Simulation summary

ZrNbSe2Te2 (P2/m) by r2SCAN+D3(BJ) (remark: without LO-TO splitting) => highest zone-center phonon 263 cm⁻¹
AlSiCN (P3m1), uniaxial strain ε = -1.6% along [11-20] by LDA => energy relative to the unstrained cell 3.455 meV/atom, uniaxial stress, positive in tension -6.855 GPa
Rb2TlKH4 (Cmmm), on the lattice of CsRb2KH4 by GGA-PBEsol (remark: without LO-TO splitting) => highest zone-center phonon 708 cm⁻¹
Ga2ScAsS3 (Cm) by GGA-PBEsol => volume 24.1 Å³ per atom